r2SCAN+D4 gives Cu2LaLuO2Se2 (P4mm) (biaxial ε_∥ = +2%, (100) plane) an atomic volume of 17.2 A^3/atom. HSE06 gives BNaPd3 (P6/mmm) an atomic volume of 14.8 A^3/atom.